DFT results

Compound & System & Theory & Remark & Result \\
\hline
clean (0001) surface of ruthenium & reaction Ru(tmm)(CO)3 → C7H5O3Ru* + H* (by C-H scission; Ru(tmm)(CO)3 = tricarbonyl(trimethylenemethane)ruthenium) at a full inhibitor layer of 1,2-ethanedithiol (bound by ethanedithiol → C2H5S2* + ½ H2; 3.2 per nm²), 1.57 nm² periodic slab, gas held at 10 Pa & transition-state theory on rev-vdW-DF2//r2SCAN+rVV10 & not checked against measurements; assumes that the H is carried off; with estimated vibrations & log10 of the net rate per site in s⁻¹ at 150 °C, ignoring competing reactions -10.5; log10 of the net rate per site in s⁻¹ at 250 °C, ignoring competing reactions -8.7; log10 of the net rate per site in s⁻¹ at 350 °C, ignoring competing reactions -7.5 \\
clean (110) surface of tungsten & reaction MoCl5 → MoCl4* + Cl* at a full inhibitor layer of imidazole (bound by imidazole → C3H3N2* + ½ H2; 6.1 per nm²), 1.48 nm² periodic slab, gas held at 10 Pa & transition-state theory on rev-vdW-DF2//r2SCAN+rVV10 & not checked against measurements; each molecule is taken to wait as the bound ion; other bonds change too; the adsorbed precursor is ionized, so this holds only at about one per cell; the inhibitors move aside, over an unknown barrier; the product can fall back, so it assumes a further step that takes 1 s; with estimated vibrations & log10 of the net rate per site in s⁻¹ at 250 °C, ignoring competing reactions -8.6; log10 of the net rate per site in s⁻¹ at 400 °C, ignoring competing reactions -6.9; log10 of the net rate per site in s⁻¹ at 550 °C, ignoring competing reactions -5.8 \\
clean (111) surface of copper & reaction HfCl4 → HfCl3* + Cl* at a full inhibitor layer of 1,2-ethanedithiol (bound by ethanedithiol → C2H5S2* + ½ H2; 6.1 per nm²), less one molecule per cell,, 1.48 nm² periodic slab, gas held at 10 Pa & transition-state theory on rev-vdW-DF2//r2SCAN+rVV10 & not checked against measurements; a surface atom is drawn up, over an unknown barrier; an unconfirmed saddle; the product can fall back, so it assumes a further step that takes 1 s; the reference layer relaxed to a lower form; with estimated vibrations & log10 of the net rate per site in s⁻¹ at 150 °C, ignoring competing reactions -22.5; log10 of the net rate per site in s⁻¹ at 250 °C, ignoring competing reactions -20.4; log10 of the net rate per site in s⁻¹ at 350 °C, ignoring competing reactions -19.0 \\
aminated monoclinic HfO2(001), with 3.8 bridging NH2 and 3.8 bridging OH per nm² & reaction [C6H6N]* + MoO2Cl2 → Cl* + [C6H6N]MoO2Cl at a full inhibitor layer of aniline (bound by aniline + NH2* → C6H6N* + NH3; 3.8 per nm²), less one molecule per cell,, 1.06 nm² cell, gas at 10 Pa & transition-state theory on HSE06-D3(BJ)//r2SCAN+rVV10 & not checked against measurements; in the adsorbed product the ligand only bridges to the surface; no saddle was found; the products lie above the transition state; the slab has a lower form; with estimated vibrations & log10 of the net rate per site in s⁻¹ at 250 °C, ignoring competing reactions -1.6; log10 of the net rate per site in s⁻¹ at 400 °C, ignoring competing reactions 0.8; log10 of the net rate per site in s⁻¹ at 550 °C, ignoring competing reactions 1.6 \\
methylated amorphous SiO2 as a model for SiOCH, with 2.8 Si–CH3 nm⁻² and 1.4 OH nm⁻² & reaction O-H* + Si(NCO)4 → O-Si(NCO)3* + HNCO, 1.45 nm² periodic slab, gas held at 10 Pa & transition-state theory on optB88-vdW//r2SCAN+rVV10 & r2SCAN+rVV10 missed its lab check on sticking probabilities; one patch of a glass that a learned potential made; the slab may have a lower form & log10 of the net rate per site in s⁻¹ at 150 °C, ignoring competing reactions -7.1; log10 of the net rate per site in s⁻¹ at 250 °C, ignoring competing reactions -6.3; log10 of the net rate per site in s⁻¹ at 350 °C, ignoring competing reactions -5.7; log10 of the net rate per site in s⁻¹ at 450 °C, ignoring competing reactions -5.3 \\
hydroxylated hexagonal La2O3(0001) (10.0 OH/nm²) & reaction O-H* + Ru(EtCp)2 → O-Ru(EtCp)* + EtCpH (Ru(EtCp)2 = bis(ethylcyclopentadienyl)ruthenium) at a full inhibitor layer of aniline (bound by aniline + OH* → C6H6N* + H2O; 3.3 per nm²), less one molecule per cell,, 1.20 nm² periodic slab, gas held at 10 Pa & transition-state theory on optB88-vdW//r2SCAN+rVV10 & not checked against measurements; other bonds change too; the slab has a lower form; the surface has many forms, and lower ones may exist; with estimated vibrations & log10 of the net rate per site in s⁻¹ at 150 °C, ignoring competing reactions -18.4; log10 of the net rate per site in s⁻¹ at 250 °C, ignoring competing reactions -15.2; log10 of the net rate per site in s⁻¹ at 350 °C, ignoring competing reactions -13.0 \\
bare TiN(100) & reaction [C2H5S]* + Ru(tmm)(CO)3 → [C2H5S]Ru(tmm)(CO)2* + CO (Ru(tmm)(CO)3 = tricarbonyl(trimethylenemethane)ruthenium) at a full inhibitor layer of diethyl disulfide (bound by Et2S2 → 2 C2H5S*; 2.8 per nm²), 1.78 nm² cell, gas at 10 Pa & transition-state theory on rev-vdW-DF2//r2SCAN+rVV10 & not checked against measurements; a higher saddle may lie on the way; from a constrained structure, not a true saddle; its electronic state is in doubt; other bonds change too; with estimated vibrations & log10 of the net rate per site in s⁻¹ at 150 °C, ignoring competing reactions -29.9; log10 of the net rate per site in s⁻¹ at 250 °C, ignoring competing reactions -24.7; log10 of the net rate per site in s⁻¹ at 350 °C, ignoring competing reactions -21.1 \\
F-terminated amorphous Al2O3 (7.2 F nm⁻²) & reaction Hf(MeCp)2Me(OMe) → Hf(MeCp)2(OMe)* + Me* (Hf(MeCp)2Me(OMe) = methoxo(methyl)bis(methylcyclopentadienyl)hafnium), 2.22 nm² periodic slab, gas held at 10 Pa & transition-state theory on optB88-vdW//r2SCAN+rVV10 & r2SCAN+rVV10 missed its lab check on sticking probabilities; a lower path may exist; a structure isn't fully relaxed; one patch of a glass that a learned potential made; the product can fall back, so it assumes a further step that takes 1 s; the slab has a lower form; with estimated vibrations & log10 of the net rate per site in s⁻¹ at 150 °C, ignoring competing reactions -8.7; log10 of the net rate per site in s⁻¹ at 250 °C, ignoring competing reactions -7.0; log10 of the net rate per site in s⁻¹ at 350 °C, ignoring competing reactions -5.9; log10 of the net rate per site in s⁻¹ at 450 °C, ignoring competing reactions -6.4 \\
wurtzite CoO(0001) with 5.7 bridging OH per nm² (a model of cobalt's native oxide) & reaction [C4H9O3P]H* + MoCl5 → [C4H9O3P]MoCl4* + HCl at a full inhibitor layer of butylphosphonic acid (bound by BuPO3H2 → PC4H10O3* + H*; 2.8 per nm²), 1.40 nm² cell, gas at 10 Pa & transition-state theory on rev-vdW-DF2//r2SCAN+rVV10 & not checked against measurements; a chelated product may be lower; an unconfirmed saddle; its electronic state is in doubt; the separated products may be too high; this method nearly closes the oxide's gap; with estimated vibrations & log10 of the net rate per site in s⁻¹ at 250 °C, ignoring competing reactions 4.1; log10 of the net rate per site in s⁻¹ at 400 °C, ignoring competing reactions 4.1; log10 of the net rate per site in s⁻¹ at 550 °C, ignoring competing reactions 4.0 \\
pristine NiSi(010) in the Pnma setting, where b is the smallest lattice parameter & reaction [C4H9S]* + Ru(tmm)(CO)3 → [C4H9S]Ru(tmm)(CO)2* + CO (Ru(tmm)(CO)3 = tricarbonyl(trimethylenemethane)ruthenium) at a full inhibitor layer of butanethiol (bound by BuSH → C4H9S* + H*; 4.4 per nm²), less one molecule per cell,, 1.13 nm² periodic slab, gas held at 10 Pa & transition-state theory on rev-vdW-DF2//r2SCAN+rVV10 & not checked against measurements; a spectator ligand has slipped on or left its metal; from a constrained structure, not a true saddle; other bonds change too; the product can fall back, so it assumes a further step that takes 1 s; the products lie above the transition state; the reference layer relaxed to a lower form; the slab has a lower form; with estimated vibrations & log10 of the net rate per site in s⁻¹ at 150 °C, ignoring competing reactions -30.9; log10 of the net rate per site in s⁻¹ at 250 °C, ignoring competing reactions -27.5; log10 of the net rate per site in s⁻¹ at 350 °C, ignoring competing reactions -23.2 \\
a-Si3N4 surface at coverages of 4.3 nm⁻² for F and 4.3 nm⁻² for NH & reaction F* + Hf(MeCp)2Me(OMe) → OMe* + Hf(MeCp)2MeF (Hf(MeCp)2Me(OMe) = methoxo(methyl)bis(methylcyclopentadienyl)hafnium), 1.16 nm² periodic slab, gas held at 10 Pa & transition-state theory on HSE06-D3(BJ)//r2SCAN+rVV10 & r2SCAN+rVV10 missed its lab check on sticking probabilities; a higher saddle may lie on the way; its edge-sharing tetrahedra may be unusually reactive; one patch of a glass that a learned potential made; the slab has a lower form & log10 of the net rate per site in s⁻¹ at 150 °C, ignoring competing reactions -5.9; log10 of the net rate per site in s⁻¹ at 250 °C, ignoring competing reactions -5.7; log10 of the net rate per site in s⁻¹ at 350 °C, ignoring competing reactions -5.6; log10 of the net rate per site in s⁻¹ at 450 °C, ignoring competing reactions -5.4 \\